First-principles data

[PET-MAD-S 1.6 (machine-learned potential)] HfZr₂Al (I4/mmm, #139): lowest optical phonon frequency at Γ (imaginary shown as negative) = 103.4 1/cm
[PET-MAD-S 1.6 (machine-learned potential)] Li4SrSb2 (R-3m): G_VRH = 25.76 GPa, Young's modulus (Voigt–Reuss–Hill average) = 60.20 GPa, C11 = 75.90 GPa, C12 = 11.60 GPa, C13 = 8.27 GPa, C33 = 65.40 GPa
[GGA-PBEsol] Hf₃Al₂B₄ (R32, #155), -0.8% strain applied along the [11̄00] axis (remark: without LO-TO splitting): highest optical phonon frequency at Γ = 770 1/cm
[r²SCAN] Ag₂GaAlSe₄ (I4̄2m, #121) (remark: without LO-TO splitting): highest optical phonon frequency at Γ = 364 1/cm
[SevenNet-0 (machine-learned potential)] Ta₂CrMn (P4/mmm, #123): volume = 14.5 Å³ per atom
[r²SCAN] BaYSe₂F (P4/mmm, #123), under biaxial strain of -1% in the (001) plane: lowest optical phonon frequency at Γ (imaginary shown as negative) = 47.03 1/cm, mean clamped-ion dielectric constant = 5.061, orientationally averaged refractive index in the long-wavelength limit = 2.250, optical birefringence (extraordinary minus ordinary) = -0.319
[PET-MAD-S 1.6 (machine-learned potential)] RuRh₃ (Cmmm, #65): lowest optical phonon frequency at Γ (imaginary shown as negative) = 105.7 1/cm
[LDA] Ir₇Ru (P6̄m2, #187): electronic density of states near the Fermi level (within about 0.4 eV) = 1.155 states/eV per atom
[optB88-vdW] CdLa₃O (Pm3̄m, #221), +2% strain applied along the [110] axis: lowest optical phonon frequency at Γ (imaginary shown as negative) = 65.44 1/cm
[r²SCAN] NaCl (P42/mnm): εs = 3.5; vs expt.: NaCl (rocksalt, Fm-3m): static permittivity 5.9 (at 1 kHz)
[r²SCAN] Sc2RuNi (Fm-3m) (remark: without LO-TO splitting): highest optical phonon frequency at Γ = 274 1/cm
[Hartree-Fock] Cd₂Hg₂SeS₂Te (Pm, #6), -2% strain applied along the [010] axis: volume = 30.8 Å³ per atom
[HSE] Ag₄Sn₂Se₃STe₂ (P1, #1): theoretical band gap = 0.92 eV
[HISS] Sr₂Sb₂O₅ (C2/m, #12) (remark: without LO-TO splitting): highest optical phonon frequency at Γ = 755 1/cm
[r²SCAN] hexagonal diamond silicon, under biaxial strain of +3% in the (101̄0) plane: energy relative to the unstrained structure = 24.60 meV/atom, average in-plane stress (tensile positive) = 6.236 GPa
[PET-OMAD-S (machine-learned potential)] SrLaAg₂Ga₂ (P3̄m1, #164), +1.2% strain applied along the [112̄0] axis (remark: without LO-TO splitting): highest optical phonon frequency at Γ = 162 1/cm
[GGA-PBEsol] Mg₂AgGaSe₄ (I4̄2m, #121) (remark: without LO-TO splitting): highest optical phonon frequency at Γ = 281 1/cm
[LDA] LaCu2BiO2Se2 (P4mm): volume = 17.0 Å³ per atom
[PBEsol+D3(BJ)] BaTeF₆ (C2/m, #12) (remark: doubtful: it includes the strain energy of another functional's geometry): formation energy = -2.77 eV/atom
[vdW-DF3-opt1] ZrSeTe (P3m1, #156): volume = 27.2 Å³ per atom
[r²SCAN] InGaAlP₃ (Cc, #9): lowest optical phonon frequency at Γ (imaginary shown as negative) = 70.50 1/cm, mean clamped-ion dielectric constant = 8.733, orientationally averaged refractive index in the long-wavelength limit = 2.955
[GGA-PBEsol] CsAuCdSe₂ (Cmme, #67): εs = 11.4
[r²SCAN] AgLaPtAu (R3m, #160): phonon-limited in-plane resistivity ρab at 300 K = 15.94 μΩ·cm, phonon resistivity ρph parallel to c at T = 300 K = 56.76 μΩ·cm, EPC constant λ = 0.343, electronic mean free path ℓ at 300 K = 9.426 nm
[r²SCAN] MgCd2HgSe4 (I-42m), -2.4% biaxial strain in the (001) plane: volume = 27.9 Å³ per atom
[HSE] NbMoN (P4/nmm, #129) (remark: without LO-TO splitting): highest optical phonon frequency at Γ = 609 1/cm
[GGA-PBEsol] wolframite-type magnesium molybdate: θD from the mean sound velocity = 433.6 K
[HSEsol] AuCu₂SbS₄ (I4̄2m, #121), +2% strain applied along the [001] axis: volume = 20.2 Å³ per atom
[HISS] Li₃Tl (Fm3̄m, #225), under biaxial strain of +1% in the (111) plane: electronic density of states near the Fermi level (within about 0.2 eV) = 0.340 states/eV per atom, Fermi-surface average of vF = 9.828 10⁵ m/s, energy relative to the unstrained structure = 0.696 meV/atom, average in-plane stress (tensile positive) = 0.624 GPa
[rev-vdW-DF2] Ba₂IrZnN (P4/mmm, #123), -1% strain applied along the [110] axis: lowest optical phonon frequency at Γ (imaginary shown as negative) = 18.47 1/cm
[GGA-PBEsol] YbIn₂Sb₂ (P3̄m1, #164), same cell size and shape as YbCd₂Sb₂ (remark: without LO-TO splitting): highest optical phonon frequency at Γ = 143 1/cm
[GGA-PBEsol] Ba₂SrMn₂O₈ (R3̄m, #166), under biaxial strain of -1.5% in the (0001) plane: net magnetization = 0.31 μ_B/atom
[PET-OMat-S (machine-learned potential)] LaZnCd (P6₃/mmc, #194): bulk elastic modulus = 47 GPa